First-principles data

amorphous In-Ga oxide (In:Ga = 1:1), O atom (bonded to 1 In and 2 Ga; to 2 In and 2 Ga without the defect; 2.60 Å from the defect) at an O vacancy (charge +2; the missing O was bonded to 3 In and 1 Ga; nearest metals In at 2.1 Å, Ga at 2.2 Å, In at 2.3 Å, In at 2.6 Å and Ga at 3.4 Å) by LAK on r2SCAN geometries (remark: such values missed their lab check; a learned potential made the glass) => ¹⁷O quadrupole coupling C_Q (eQV_zz/h) 4.57 MHz
Ru2Al3 in I4/mmm, no. 139, magnesium diffusion via vacancies, Ru sublattice, paired with V_Ru, rich limits at the elemental references or the onset of spontaneous vacancy formation, other compounds not considered by RPBE on r2SCAN geometries (remark: the same calculation in r2SCAN missed its lab check; an upper bound; diffusion in real samples may be far faster) => diffusion activation energy at the equilibrium vacancy concentration under Ru-rich conditions 4.93 eV, diffusion activation energy at the equilibrium vacancy concentration under Al-rich conditions 3.25 eV